First-principles data

compound	space group	system	theory	remark	result	lab value
GdLaON	P2/m	-	HSE	doubtful: the cell and its end members may not have kept one structure	energy of mixing ΔE_mix (reference states: GdLaO2 and GdLaN2, both in space group R-3m) -57.43 meV atom⁻¹	-
Cd2ThS4 (cadmium thorium sulfide)	Cmmm	-	GGA-PBEsol	-	formation energy per atom -1.06 eV atom⁻¹	-
ordered Rb2KAu2Br0.5Cl0.5	Imm2	-	PBEsol+D3	-	energy of mixing ΔE_mix (reference states: Rb6Au4BrCl and K6Au4BrCl, both in space group I4/mmm) 3.236 meV atom⁻¹	-
In3AsSb2	P3m1	same cell size and shape as In3PSb2	GGA-PBEsol	without LO-TO splitting	highest Γ-point phonon frequency 211 1/cm	-
RbLiZnF6 (rubidium lithium zinc fluoride)	P312	-	GGA-PBEsol	-	elastic constant C44 12.64 GPa; Poisson's ratio (Voigt–Reuss–Hill average) 0.351; polycrystalline longitudinal elastic wave velocity vl 3.458 km/s; transverse acoustic velocity vT in polycrystalline form 1.658 km/s; Debye characteristic temperature from elastic data 222.8 K	-
rock-salt CaTe	Fm-3m	-3.6% biaxial strain in the (001) plane	GGA-PBEsol	-	strain energy per atom 30.51 meV atom⁻¹; direction-averaged in-plane stress σip (positive for tension) -4.721 GPa	-
Ta-Co-Cu-Al compound TaCoCuAl	Pmm2	-	HSE	-	electronic density of states near the Fermi level (within about 0.2 eV) 0.418 states/eV per atom; mean magnitude of the group velocity on the Fermi surface 4.602 10⁵ m/s	-
W-Ir compound W3Ir5	Amm2	-	GGA-PBEsol	-	Debye characteristic temperature from elastic data 430.0 K	-
alpha-AgGaO2	R-3m	at 5 GPa	LDA	-	calculated minimum direct energy gap 1.898 eV	AgGaO2 (β, Pna21) at ambient pressure: band gap = 2.1 eV
CsBe4P3 (cesium beryllium phosphide)	P4/mmm	uniaxially strained by -1% along [100]	r²SCAN	-	strain energy per atom 0.825 meV atom⁻¹; uniaxial stress (tension positive) -1.558 GPa	-
Ti2Si (titanium silicide)	P-62m	-	r²SCAN	-	basal-plane resistivity due to electron-phonon scattering at 300 K 68.05 uOhm cm; phonon contribution to the c-axis resistivity at 300 K 12.77 uOhm cm; λep 0.175; electron mean free path λ (300 K) 8.489 nm	-
Ba-In-Zn compound Ba3In2Zn	P4/mmm	-	HSE	-	softest optical mode frequency at q = 0 (negative if unstable) 45.79 1/cm	-
CaBiS2Br	C2/m	-	LDA	-	electron effective mass 0.36 m_e	-
MgSc2HfN4	P2/m	-	GGA-PBEsol	-	formation energy per atom -1.79 eV atom⁻¹	-
Sc-Mo compound ScMo5	C2/m	-	SevenNet-0 (machine-learned potential)	without LO-TO splitting	highest Γ-point phonon frequency 233 1/cm	-
Co-Au-Cu-Sn compound CoAu2CuSn2	Immm	+1.5% strain along [100], no Poisson relaxation	TASK	not the ground state; doubtful: the run may have ended in a false, metastable or unconverged electronic or spin state	magnetic moment 0.26 μB per atom	-
Nb-Ta-W compound NbTa2W3	P4/mmm	-	r²SCAN	-	formation energy per atom -0.08 eV atom⁻¹	-
KCdSbCl6	P312	-3% biaxial strain in the (0001) plane	GGA-PBEsol	without LO-TO splitting	highest Γ-point phonon frequency 250 1/cm	-
Sc4PdAu3Ag4	Imm2	-	GGA-PBEsol	-	electronic density of states near the Fermi level (within about 0.4 eV) 0.415 states/eV per atom; Voigt–Reuss–Hill shear modulus 49.40 GPa; Hill Young's modulus EH 130.5 GPa; largest normal-mode wavenumber at the simulation cell's Brillouin-zone center 246.8 1/cm; energy of mixing ΔE_mix (reference states: ScAuAg and ScPdAg, both in space group I4mm) -2.961 meV atom⁻¹; Poisson's ratio (Voigt–Reuss–Hill average) 0.321	-
ordered Hf0.75Ti0.25C	Pmmm	-	PET-OMAD-S (machine-learned potential)	-	formation energy per atom -0.95 eV atom⁻¹	-
Ti-Ga compound Ti3Ga5	Pmmm	-	HSE	-	softest optical mode frequency at q = 0 (negative if unstable) 111.1 1/cm	-
inverse perovskite Sc3InN	-	uniaxially strained by -2.4% along [110]	optB88-vdW	-	electronic density of states near the Fermi level (within about 0.2 eV) 0.478 states/eV per atom; strain energy per atom 6.789 meV atom⁻¹; uniaxial stress (tension positive) -5.132 GPa	-
Pt4AgTi3Cu2	Pmmm	-	r²SCAN	-	D_calc 12.97 g/cc; ⟨dNN⟩ 2.692 Å; unit-cell edge length a 2.821 Å; unit cell dimension b 3.656 Å; c-axis lattice parameter 14.39 Å; mean separation ⟨d⟩ between copper and its 12 closest neighbors 2.722 Å	-
Cd2HgCu2S5	R3m	-	HSE	-	calculated bandgap energy 0.00 eV	-
Nb-Rh compound Nb3Rh	Pm-3n	-	TM	-	electronic density of states near the Fermi level (within about 0.2 eV) 0.747 states/eV per atom	-
RbCrS2 (rubidium chromium sulfide)	R3m	-	r²SCAN	-	direction-averaged hole mass mh (harmonic mean) 2.277 m_e; highest spin moment of any atom 2.982 μ_B	-
Fr2NaH3 (francium sodium hydride)	I4/mmm	-	r²SCAN	without LO-TO splitting	highest Γ-point phonon frequency 830 1/cm	-
Hg2BeSSe2	P3m1	-	LDA	doubtful: it includes the strain energy of another functional's geometry	formation energy per atom -0.33 eV atom⁻¹	-
Sc2MoO6 (scandium molybdenum oxide)	I-42m	-	TM	-	formation energy per atom -2.85 eV atom⁻¹	-
TiAlO3 (titanium aluminum oxide)	R-3	+1% isotropic strain within the (0001) plane	r²SCAN	-	unit-cell edge length a 4.944 Å; c-axis lattice parameter 13.66 Å; D_calc 4.233 g/cc; ⟨dNN⟩ 1.894 Å; shortest O–neighbor distance in the first coordination shell 1.863 Å; maximum first-shell O–neighbour separation r_max 2.108 Å	-
BaInSiF	P4/nmm	-	GGA-PBEsol	-	bulk modulus B0 46 GPa	-
RuPt3Ni2	P3m1	on the lattice of RuCo3Ni2	optB88-vdW	-	electronic density of states near the Fermi level (within about 0.2 eV) 1.338 states/eV per atom; spin polarisation in the vicinity of the Fermi level -30.78 %; highest spin moment of any atom 0.503 μ_B	-